Computed values

## delafossite LuAgO2, temperature: 295
r2SCAN results
lattice thermal conductivity along [001] at 295 K obtained by solving the BTE with r2SCAN force constants: 13.54 W m-1 K-1